First-principles data

According to RPBE//r2SCAN+rVV10, the reaction O-H* + O-WF5* → (O)2WF4* + HF (later ligand exchange; following O-H* + WF6 → O-WF5* + HF; the grafted W is bonded to one O of the surface) on α-cristobalite SiO2(101) with 4.9 Q3 silanols (single Si-OH) per nm² (1.63 nm² simulation cell) (remark: r2SCAN+rVV10 missed its lab check on barriers) has an activation barrier of 1.87 eV and a reverse barrier (from the adsorbed products) of 0.40 eV.